Calculated properties

formula	space group	case	method	remark	direct non-radiative multiphonon capture cross-section for holes at 300 K, defect initially in charge state 0 [cm²]
HfO2	Pca21	Lu on Hf's site, net spin 2 μB at charge +1 and 1 μB at charge 0	DD-r2SCAN + one-dimensional multiphonon theory with HSE06 coupling	the same atoms are lower as another defect; from an extrapolated curve; near or past the s-wave limit, so it only shows fast capture; such values missed their lab check badly, and real capture can be far faster	1.9e-14